Calculated properties

r2SCAN gives an O atom (bonded to 1 In and 3 Zn; 3.12 Å from the defect) at an O vacancy holding two H (charge +2; as one H on metal and a hydroxyl; the missing O was bonded to 3 Zn; nearest metals Zn at 1.8 Å, Zn at 2.2 Å, Zn at 2.5 Å, Zn at 3.2 Å and In at 3.7 Å) in a-InGaZnO₄ obtained at a quenching rate of 270 K ps⁻¹ (remark: not checked against measurements; a learned potential made the glass; without the cell's charged background, about 0.2 eV higher per unit of positive charge; with the core hole its sign may differ) an initial-state ΔBE(O 1s) vs. the O mean in the defect-free film of 0.74 eV and an O 1s BE shift (initial state only, same atom, defective minus pristine) of 0.48 eV.